{"formula": "CuTlF3", "sg": "No. 140", "case": "neutral vacancy on the Cu sublattice (VCu), 30 atoms per supercell, pure elements as reference", "xc": "PBEsol", "defect formation energy [eV]": 2.01}
{"formula": "Zn4RbAs3", "sg": "No. 123", "case": "neutral vacancy on the As sublattice (VAs) (8-fold site), 32-atom host supercell", "xc": "r2SCAN", "mean outward shift of the defect site's first shell of neighbours [Å]": -0.256, "largest shift of a host atom [Å]": 0.281}
{"formula": "InTiHf3", "sg": "No. 63", "case": "(010) surface plane, 11.3 Å thick film", "xc": "PBEsol", "density of states within about 0.2 eV of the Fermi level [states/eV per atom]": 1.178}
{"formula": "Ti4W", "sg": "P21/m", "case": "(010) surface, 9.1 Å film", "xc": "HISS", "calculated band gap [eV]": 0.00}
{"formula": "Ni6Pt5V", "sg": "No. 71", "xc": "PBEsol", "density of states within about 0.4 eV of the Fermi level [states/eV per atom]": 1.390, "shear modulus (Hill average) [GPa]": 98.02, "Young's modulus (Hill average) [GPa]": 261.0, "Poisson's ratio (Hill average)": 0.331, "longitudinal speed of sound in a polycrystal [km/s]": 5.054, "transverse speed of sound in a polycrystal [km/s]": 2.538}
{"formula": "Hf2Nb4C3", "sg": "C2/m", "xc": "PBEsol", "bulk modulus [GPa]": 202}
{"formula": "AlB2-type MgB2", "sg": "P6/mmm", "case": "Ti substituting for Mg, 1 in 8", "xc": "r2SCAN", "lattice constant a [Å]": 3.064, "lattice constant c [Å]": 3.464, "mean distance from the doped site to its 12 nearest neighbours [Å]": 2.449, "change in volume per atom [%]": -1.633}
{"formula": "Al3Cu2NiIr2", "sg": "No. 35", "case": "neutral Ir-on-Cu antisite defect (IrCu), 32-atom host supercell", "xc": "HSE06", "density of states within about 0.4 eV of the Fermi level [states/eV per atom]": 0.333}
{"formula": "Ti4Mg3CaO12", "sg": "No. 6", "xc": "rigid-ion Morse (force field)", "elastic Debye temperature [K]": 770.9}
{"formula": "TiV5Mn4", "sg": "P4/mmm", "case": "(110) surface, 8.1 Å film", "xc": "r2SCAN", "work function [eV]": 4.68}
{"formula": "Al5GaSb6", "sg": "No. 25", "case": "neutral Al-on-Ga antisite defect (AlGa), 48 atoms per supercell, pure elements as reference", "xc": "PBEsol", "defect formation energy [eV]": -0.02}
{"formula": "CrB-type NbB", "sg": "No. 63", "case": "Ir atom occupying a Nb lattice site (IrNb), 1/14 substitution", "xc": "r2SCAN+SOC", "density of states within about 0.4 eV of the Fermi level [states/eV per atom]": 0.311}